[GGA-PBE] rosiaite (PbSb2O6): net magnetic moment = 0.00 μB per atom
[GGA-PBE] PbSeO3 in Ama2: net magnetic moment = 0.00 μB per atom
[GGA-PBE] D1a TiCu4: net magnetic moment = 0.00 μB per atom
[HSE] NaLiAu2S4 in C2/m: net magnetic moment = 0.00 μB per atom
[r2SCAN+rVV10] rubidium copper palladium chloride (Rb2CuPdCl6) in P2_1: net magnetic moment = 0.10 μB per atom
[GGA-PBE] intermetallic Pd2AuHg in Fm-3m: net magnetic moment = 0.00 μB per atom
[r²SCAN] lithium cobalt gallium hydride (LiCoGaH5) in P4/nmm: net magnetic moment = 0.00 μB per atom
[r²SCAN] Th2GeH3 in P-3m1: net magnetic moment = 0.00 μB per atom
[HSE] MgVS2 in R-3m: net magnetic moment = 0.00 μB per atom
[r²SCAN] lithium lead iridium fluoride (LiPbIrF6) in I-4: net magnetic moment = 0.00 μB per atom
[r²SCAN] barium zinc bismuth arsenide (Ba2Zn4BiAs3) in P2_1/m: net magnetic moment = 0.00 μB per atom
[r²SCAN] Cu5V2O10 in C2/m: net magnetic moment = 0.00 μB per atom